Ta(110) (clean surface), surface Ta atom (bonded to 10 Ta, and to O and C of the adsorbate; 0.1 Å above the adsorbate-free surface's top heavy atom; one of 5 alike) beside reacted W(CO)6 (split into C5O5W (on Ta) and CO (on Ta)), θ = 0.81 nm⁻²
functional: r²SCAN ΔSCF on r²SCAN+rVV10 geometries
remark: its lab check passed, but had no case like this; other products may be lower
Ta 4f7/2 binding energy (referenced to the Fermi level, calibrated to one measured line): 22.31 eV
ΔE_B(Ta 4f7/2) relative to the substrate line: 0.74 eV
initial-state contribution to the substrate-referenced tantalum 4f7/2 binding-energy shift: 0.80 eV
final-state (screening) contribution to the Ta 4f7/2 binding energy shift from the substrate line: -0.06 eV

a-InGaZnO (In:Ga:Zn = 5:1:3), O atom (bonded to 2 In and 2 Zn at 1.90 to 2.15 Å), melt-quench model no. 6, without defects
functional: HSE06 on r²SCAN geometries
remark: such values missed their lab check; a learned potential made the glass
C_Q(¹⁷O): -2.01 MHz

a free-standing (-111) film of 5 cation layers cut from monoclinic (P21/c) HfO2, with 6 H2O taken up on each face per 44 Å² cell
functional: r²SCAN+rVV10
remark: not checked against measurements; some molecules are loosely bound and turn easily; sensitive to the arrangement of H; the k-mesh can miss a band edge
mean of the top- and bottom-surface EAs: 0.91 eV

Hf_B in free-standing monolayer h-BN
functional: dielectric-dependent range-separated hybrid r²SCAN
remark: such values missed their lab check
E(+1/0) - E_VBM: 3.06 eV
vacuum-referenced (+1/0) charge transition level: -4.79 eV

the reaction CH3CH(CH3)OH* → CH3CH(CH3)O* + H* on Rh(111) precovered with 1.9 (Cp) per nm², 1.57 nm² cell
functional: r²SCAN+rVV10//rev-vdW-DF2
remark: the same calculation in rev-vdW-DF2 missed its lab check on clean surfaces' barriers; the slab's lower magnetic state isn't used
E_a from the adsorbed reactant: 0.59 eV

Ru(0001) (clean), band of the symmetric C-H stretch of CH3 bonded to three Ru (one mode per cell) at the reacting site after the step AlMe2(OiPr) → AlMe(OiPr)* + Me*, 1.0 nm² supercell
functional: PBEsol
remark: the product may have lower forms
average length of the bonds undergoing the stretching vibration: 1.137 angstrom

a-InGaZnO (In:Ga:Zn = 1:3:2), In atom (bonded to 5 O; 2.68 Å from the defect) at an O vacancy (charge +2; the missing O was bonded to 1 In, 1 Ga and 2 Zn; nearest metals Ga at 2.0 Å, Zn at 2.1 Å, Zn at 2.5 Å, In at 2.7 Å and Ga at 3.5 Å)
functional: r2SCAN
remark: not checked against measurements; a learned potential made the glass; includes a lasting rearrangement of the glass; without the cell's charged background, about 0.2 eV higher per unit of positive charge; with the core hole its sign may differ
In 1s binding energy shift in the initial-state approximation, relative to the In mean in the pristine film: 0.27 eV
In 1s binding energy shift without final-state effects, relative to the same atom in the absence of the defect: 0.69 eV

AlTi2C [P6_3/mmc], Cl bound to the C vacancy, Cl coordinated by 6 Ti, vacancy formation energy included, Cl from HCl releasing H2, removed C referenced to elemental C
functional: RPBE on rescaled r²SCAN geometries
remark: not checked against measurements
E_sol (no ZPE): 2.96 eV
ZPE-corrected solution energy (ZPE from r2SCAN): 2.99 eV

α-cristobalite SiO2 (101) with silanol number α_OH = 4.9 nm⁻² (single silanols), C atom (in C7H9Mn; bonded to 2 H and 2 C) of the adsorbed product of the step O-H* + Mn(EtCp)2 → O-Mn(EtCp)* + EtCpH, θ = 0.61 nm⁻²
functional: r²SCAN ΔSCF on r²SCAN+rVV10 geometries
remark: not checked against measurements; the free molecule's spin state is unsure; the product may have lower forms
C 1s CLS relative to C coordinated to 4 H in an isolated CH4 molecule: -0.77 eV
ΔBE_initial(C 1s) vs. C bonded to 4 H in CH4(g): 0.77 eV
screening contribution to the C 1s binding energy shift with respect to C bound to 4 H atoms in gaseous CH4: -1.54 eV

amorphous InGaZnO4 cooled from the melt at 3 K/ps, O atom (bonded to 2 Ga and 1 Zn at 1.80 to 2.00 Å), melt-quench model no. 6, without defects
functional: HSE06 on r²SCAN geometries
remark: such values missed their lab check; a learned potential made the glass
C_Q(¹⁷O): 5.54 MHz

cubic lanthana, antimony incorporated on the lanthanum sublattice, Wyckoff site 8a, coordination number 6 with O ligands, mean distance 2.45 Å, each chemical potential equal to the energy per atom of the pure element
functional: rev-vdW-DF2 with HSE06 band edges
remark: not checked against measurements
formation energy for E_F in the middle of the band gap: 6.07 eV
ground-state defect charge for E_F − E_V = E_g/2: 2 e

bare NiAl(110), ordered monolayer of the phosphonic acid C12H24F3O3P (R-PO(OH)2 → RPO3H* + ½ H2, R = 12,12,12-trifluorododecyl), 2.89 molecules per nm², 1 per cell
functional: rev-vdW-DF2
remark: not checked against measurements
per-molecule reaction energy ΔE_r (from the uncoated surface and gaseous reactant, ΔE_r < 0 favorable): -3.27 eV
area-normalised energy of reaction between the uncoated substrate and the vapour (negative when exothermic): -9.4 eV/nm²
work function of the bare surface: 4.92 eV